Calculated properties

According to PBEsol, W3Mo3B2P2 (Amm2) (+2% biaxial strain in the (001) plane, other dimensions held) has an average nearest-neighbour interatomic distance of 2.266 Å, a shortest W–neighbor distance in the first coordination shell of 2.330 Å and a distance from tungsten to the furthest atom in its first coordination sphere of 3.133 Å. At the PBE+D3(BJ) level, InAlTe$_3$ (No. 194) (at 2 GPa) (remark: doubtful) shows a DOS near E$_F$ (about ±0.2 eV) of 0.129 states/eV per atom.